Calculated properties

| crystal | system | functional | remark | adsorption energy, defined as E(adsorbate/surface) − E(surface) − E(free adsorbate) [eV] |
|---|---|---|---|---|
| SiMe3(NMe2) adsorbed on bare β-Si3N4(0001) | molecular adsorbate, areal density 0.67 nm⁻² | CCSD(T)-corrected RPA+rSE//r2SCAN+rVV10 | not checked against measurements; the surface is metastable, as it has a lower form; at best metastable, as a reacted form is lower in r2SCAN+rVV10 | -2.48 |